Simulation summary

crystal & symmetry & theory & result \\
\hline
monoclinic CaCrF$_5$ & C2/c & GGA-PBE & D$_{calc}$ 3.04 g cm⁻³; energy relative to competing phases -15 meV/atom; cohesive energy (E$_{coh}$) 4.90 eV atom⁻¹ \\
tetragonal Li$_2$MnOSe & P4/mmm & r2SCAN+rVV10 & D$_{calc}$ 4.05 g cm⁻³; energy relative to competing phases 51 meV/atom; cohesive energy (E$_{coh}$) 4.02 eV atom⁻¹ \\
tetragonal Bi$_2$ClErO$_4$ & P4/mmm & GGA-PBE & D$_{calc}$ 8.33 g cm⁻³; energy relative to competing phases -55 meV/atom \\
tetragonal ordered Cs$_{0.5}$Na$_{0.5}$MnAs & P4/nmm & r2SCAN+rVV10 & D$_{calc}$ 4.45 g cm⁻³; energy relative to competing phases 53 meV/atom; cohesive energy (E$_{coh}$) 3.12 eV atom⁻¹; DOS at E$_F$ 0.19 per eV per atom \\
tetragonal Au$_2$Ga$_2$MgSn & P4$_2$/nnm & r2SCAN meta-GGA & D$_{calc}$ 9.03 g cm⁻³; energy relative to competing phases 60 meV/atom; cohesive energy (E$_{coh}$) 3.20 eV atom⁻¹; DOS at E$_F$ 0.32 per eV per atom \\
orthorhombic F$_4$H$_2$Mn & Fddd & r2SCAN+U+rVV10 & D$_{calc}$ 3.45 g cm⁻³; energy relative to competing phases -13 meV/atom \\
Ge3SbI5 & P3m1 & r2SCAN+rVV10 & D$_{calc}$ 5.11 g cm⁻³; energy relative to competing phases 51 meV/atom; cohesive energy (E$_{coh}$) 2.69 eV atom⁻¹ \\
cubic Ni$_2$ScTi & Fm$\bar{3}$m & r2SCAN meta-GGA & D$_{calc}$ 6.05 g cm⁻³; cohesive energy (E$_{coh}$) 4.87 eV atom⁻¹; DOS at E$_F$ 0.92 per eV per atom \\
GeHgO4Tl2 & I-42m & r2SCAN+rVV10 & D$_{calc}$ 9.21 g cm⁻³; energy relative to competing phases 151 meV/atom; cohesive energy (E$_{coh}$) 3.59 eV atom⁻¹ \\
orthorhombic BaCaSi & Pnma & LAK & D$_{calc}$ 3.41 g cm⁻³; energy relative to competing phases 8 meV/atom \\
orthorhombic BeCuMg & Cmcm & r2SCAN meta-GGA & D$_{calc}$ 4.21 g cm⁻³; energy relative to competing phases 28 meV/atom; cohesive energy (E$_{coh}$) 3.23 eV atom⁻¹; DOS at E$_F$ 0.22 per eV per atom \\
K5Th2F13 & C2/m & r2SCAN meta-GGA & D$_{calc}$ 3.90 g cm⁻³; energy relative to competing phases 65 meV/atom; cohesive energy (E$_{coh}$) 5.11 eV atom⁻¹ \\